{"compound": "amorphous InGaZnO4", "system": "O atom (neighbours Ga at 1.85 Å (which has 4 O), Ga at 1.85 Å (3 O), In at 2.14 Å (6 O); 2.84 Å from the defect) at an O vacancy holding one H (charge 0; as H on metal; the missing O was bonded to 1 In, 1 Ga and 2 Zn; nearest metals Ga at 2.0 Å, Zn at 2.2 Å, In at 2.3 Å, Zn at 2.4 Å and In at 3.5 Å)", "method": "LAK on r2SCAN geometries", "remark": "not checked against measurements; a learned potential made the glass; it may ionize in a larger cell; this form is never the stable one in HSE06", "oxygen-17 isotropic hyperfine coupling (HFC) [MHz]": -58.4, "principal value of A(¹⁷O) with the smallest magnitude [MHz]": -50.2, "¹⁷O hyperfine tensor eigenvalue of second-largest magnitude [MHz]": -50.5, "¹⁷O hyperfine principal value (largest in magnitude) [MHz]": -74.6}
{"compound": "amorphous Ga-Zn oxide (Ga:Zn = 1:5)", "system": "O atom (neighbours Ga at 1.79 Å (which has 4 O), Zn at 1.89 Å (3 O), Zn at 1.97 Å (4 O); 3.08 Å from the defect) at an O vacancy holding one H (charge 0; as H on metal; the missing O was bonded to 4 Zn; nearest metals Zn at 1.9 Å, Zn at 2.0 Å, Zn at 2.1 Å, Zn at 2.4 Å and Zn at 3.6 Å)", "method": "LAK on r2SCAN geometries", "remark": "not checked against measurements; a learned potential made the glass; this form is never the stable one in HSE06", "oxygen-17 isotropic hyperfine coupling (HFC) [MHz]": -41.7, "principal value of A(¹⁷O) with the smallest magnitude [MHz]": -31.7, "¹⁷O hyperfine tensor eigenvalue of second-largest magnitude [MHz]": -31.9, "¹⁷O hyperfine principal value (largest in magnitude) [MHz]": -61.5}
{"compound": "amorphous oxide of Ga and Zn in the atomic ratio 2:1", "system": "O atom (neighbours Ga at 1.81 Å (which has 4 O), Zn at 1.88 Å (4 O), Ga at 1.88 Å (3 O); 2.51 Å from the defect) at an O vacancy with one H 3.0 Å away (charge 0; as H on metal; the missing O was bonded to 2 Ga and 2 Zn; the metals nearest to the vacant site are Ga at 1.9 Å, Zn at 2.1 Å, Ga at 2.1 Å, Zn at 3.2 Å and Ga at 3.2 Å)", "method": "r²SCAN", "remark": "not checked against measurements; a learned potential made the glass; this form is never the stable one in HSE06", "oxygen-17 isotropic hyperfine coupling (HFC) [MHz]": -21.8, "principal value of A(¹⁷O) with the smallest magnitude [MHz]": -14.5, "¹⁷O hyperfine tensor eigenvalue of second-largest magnitude [MHz]": -14.8, "¹⁷O hyperfine principal value (largest in magnitude) [MHz]": -36.0}
{"compound": "amorphous oxide of In and Zn in the atomic ratio 2:1", "system": "O atom (neighbours Zn at 2.00 Å (which has 4 O), In at 2.08 Å (3 O), In at 2.10 Å (4 O); 3.73 Å from the defect) at an O vacancy holding one H (charge 0; as H on metal; the missing O was bonded to 2 In and 2 Zn; nearest metals Zn at 1.8 Å, Zn at 2.1 Å, In at 2.5 Å, In at 2.8 Å and In at 3.1 Å)", "method": "LAK on r2SCAN geometries", "remark": "not checked against measurements; a learned potential made the glass; it may ionize in a larger cell; this form is never the stable one in HSE06", "oxygen-17 isotropic hyperfine coupling (HFC) [MHz]": -74.0, "principal value of A(¹⁷O) with the smallest magnitude [MHz]": -59.0, "¹⁷O hyperfine tensor eigenvalue of second-largest magnitude [MHz]": -59.0, "¹⁷O hyperfine principal value (largest in magnitude) [MHz]": -103}
{"compound": "a-In–Ga–Zn–O with cation ratio In:Ga:Zn = 2:1:1", "system": "O atom (neighbours Ga at 1.84 Å (which has 4 O), Ga at 1.92 Å (5 O), In at 2.09 Å (3 O); 3.46 Å from the defect) at an O vacancy holding one H (charge 0; as H on metal; the missing O was bonded to 2 In and 1 Ga; nearest metals In at 1.7 Å, Ga at 2.0 Å, In at 2.2 Å, Zn at 3.8 Å and In at 3.9 Å)", "method": "HSE06 on r2SCAN geometries", "remark": "not checked against measurements; a learned potential made the glass; it may ionize in a larger cell; this form is never the stable one in HSE06", "oxygen-17 isotropic hyperfine coupling (HFC) [MHz]": -38.9, "principal value of A(¹⁷O) with the smallest magnitude [MHz]": -29.3, "¹⁷O hyperfine tensor eigenvalue of second-largest magnitude [MHz]": -29.4, "¹⁷O hyperfine principal value (largest in magnitude) [MHz]": -58.1}
{"compound": "amorphous oxide of In and Ga in the atomic ratio 1:2", "system": "O atom (neighbours Ga at 1.84 Å (which has 4 O), Ga at 1.93 Å (5 O), Ga at 1.96 Å (3 O); 3.06 Å from the defect) at an O vacancy with one H 3.7 Å away (charge 0; as H on metal; the missing O was bonded to 3 Ga; the metals nearest to the vacant site are Ga at 1.8 Å, Ga at 1.9 Å, In at 2.7 Å, Ga at 2.9 Å and Ga at 3.8 Å)", "method": "r²SCAN", "remark": "not checked against measurements; a learned potential made the glass; this form is never the stable one in HSE06", "oxygen-17 isotropic hyperfine coupling (HFC) [MHz]": -66.7, "principal value of A(¹⁷O) with the smallest magnitude [MHz]": -57.8, "¹⁷O hyperfine tensor eigenvalue of second-largest magnitude [MHz]": -57.9, "¹⁷O hyperfine principal value (largest in magnitude) [MHz]": -84.6}
{"compound": "amorphous In-Ga-Zn oxide (In:Ga:Zn = 1:3:6)", "system": "O atom (neighbours Ga at 1.85 Å (which has 4 O), Zn at 1.89 Å (2 O), Zn at 1.90 Å (4 O); 3.25 Å from the defect) at an O vacancy with one H 4.0 Å away (charge 0; as H on metal; the missing O was bonded to 1 Ga and 3 Zn; the metals nearest to the vacant site are Zn at 1.6 Å, Zn at 1.7 Å, Zn at 1.8 Å, Zn at 3.5 Å and Zn at 3.5 Å)", "method": "HSE06 on r2SCAN geometries", "remark": "not checked against measurements; a learned potential made the glass; this form is never the stable one in HSE06", "oxygen-17 isotropic hyperfine coupling (HFC) [MHz]": -50.0, "principal value of A(¹⁷O) with the smallest magnitude [MHz]": -41.2, "¹⁷O hyperfine tensor eigenvalue of second-largest magnitude [MHz]": -42.0, "¹⁷O hyperfine principal value (largest in magnitude) [MHz]": -66.8}
{"compound": "amorphous In-Ga-Zn oxide (In:Ga:Zn = 3:1:1)", "system": "O atom (neighbours Ga at 1.85 Å (which has 3 O), In at 2.15 Å (5 O), In at 2.32 Å (5 O), In at 2.34 Å (5 O); 2.86 Å from the defect) at an O vacancy holding one H (charge 0; as H on metal; the missing O was bonded to 2 In and 2 Zn; nearest metals Zn at 1.8 Å, In at 2.1 Å, Zn at 2.5 Å, In at 2.5 Å and Zn at 3.7 Å)", "method": "LAK on r2SCAN geometries", "remark": "not checked against measurements; a learned potential made the glass; it may ionize in a larger cell; this form is never the stable one in HSE06", "oxygen-17 isotropic hyperfine coupling (HFC) [MHz]": -63.9, "principal value of A(¹⁷O) with the smallest magnitude [MHz]": -55.1, "¹⁷O hyperfine tensor eigenvalue of second-largest magnitude [MHz]": -55.3, "¹⁷O hyperfine principal value (largest in magnitude) [MHz]": -81.3}
{"compound": "amorphous Ga-Zn oxide (Ga:Zn = 5:1)", "system": "O atom (neighbours Ga at 1.79 Å (which has 3 O), Ga at 1.82 Å (4 O), Zn at 2.08 Å (5 O); 3.11 Å from the defect) at an O vacancy with one H 2.2 Å away (charge 0; as H on metal; the missing O was bonded to 2 Ga and 1 Zn; the metals nearest to the vacant site are Ga at 1.8 Å, Ga at 2.0 Å, Zn at 2.4 Å, Ga at 3.1 Å and Ga at 3.1 Å)", "method": "LAK on r2SCAN geometries", "remark": "not checked against measurements; a learned potential made the glass; this form is never the stable one in HSE06", "oxygen-17 isotropic hyperfine coupling (HFC) [MHz]": -13.8, "principal value of A(¹⁷O) with the smallest magnitude [MHz]": -1.4, "¹⁷O hyperfine tensor eigenvalue of second-largest magnitude [MHz]": -1.9, "¹⁷O hyperfine principal value (largest in magnitude) [MHz]": -38.1}
{"compound": "amorphous oxide of Ga and Zn in the atomic ratio 1:1", "system": "O atom (neighbours Ga at 1.85 Å (which has 4 O), Zn at 1.98 Å (4 O), Zn at 2.00 Å (3 O), Zn at 2.27 Å (5 O); 5.92 Å from the defect) at an O vacancy holding one H (charge 0; as H on metal; the missing O was bonded to 2 Ga and 1 Zn; nearest metals Ga at 1.9 Å, Ga at 2.0 Å, Zn at 3.4 Å, Ga at 3.7 Å and Ga at 3.7 Å)", "method": "r²SCAN", "remark": "not checked against measurements; a learned potential made the glass; this form is never the stable one in HSE06", "oxygen-17 isotropic hyperfine coupling (HFC) [MHz]": -50.6, "principal value of A(¹⁷O) with the smallest magnitude [MHz]": -42.4, "¹⁷O hyperfine tensor eigenvalue of second-largest magnitude [MHz]": -42.4, "¹⁷O hyperfine principal value (largest in magnitude) [MHz]": -67.0}
{"compound": "amorphous oxide of Ga and Zn in the atomic ratio 1:2", "system": "O atom (neighbours Ga at 1.87 Å (which has 3 O), Zn at 1.92 Å (4 O), Zn at 2.02 Å (4 O), Zn at 2.17 Å (5 O); 3.15 Å from the defect) at an O vacancy holding one H (charge 0; as H on metal; the missing O was bonded to 2 Ga and 1 Zn; nearest metals Ga at 1.7 Å, Ga at 2.0 Å, Zn at 2.1 Å, Zn at 2.5 Å and Zn at 3.4 Å)", "method": "LAK on r2SCAN geometries", "remark": "not checked against measurements; a learned potential made the glass; this form is never the stable one in HSE06", "oxygen-17 isotropic hyperfine coupling (HFC) [MHz]": -45.8, "principal value of A(¹⁷O) with the smallest magnitude [MHz]": -37.1, "¹⁷O hyperfine tensor eigenvalue of second-largest magnitude [MHz]": -37.2, "¹⁷O hyperfine principal value (largest in magnitude) [MHz]": -63.1}
{"compound": "a-In–Ga–Zn–O with cation ratio In:Ga:Zn = 1:3:2", "system": "O atom (neighbours Ga at 1.83 Å (which has 4 O), Ga at 1.88 Å (3 O), Zn at 2.00 Å (4 O); 3.03 Å from the defect) at an O vacancy holding one H (charge 0; as H on metal; the missing O was bonded to 1 In and 2 Ga; nearest metals Ga at 1.7 Å, In at 2.2 Å, Ga at 2.8 Å, Ga at 2.8 Å and Ga at 3.3 Å)", "method": "HSE06 on r2SCAN geometries", "remark": "not checked against measurements; a learned potential made the glass; this form is never the stable one in HSE06", "oxygen-17 isotropic hyperfine coupling (HFC) [MHz]": -71.4, "principal value of A(¹⁷O) with the smallest magnitude [MHz]": -59.7, "¹⁷O hyperfine tensor eigenvalue of second-largest magnitude [MHz]": -60.1, "¹⁷O hyperfine principal value (largest in magnitude) [MHz]": -94.3}